Zr3Cl2F4, sheet by PET-MAD-S 1.6+D3(BJ) (machine-learned potential) (remark: doubtful: the cell and its end members may not have kept one structure) → ΔE_mix vs. isostructural 2D ZrCl2 and 2D ZrF2 -44.54 meV atom⁻¹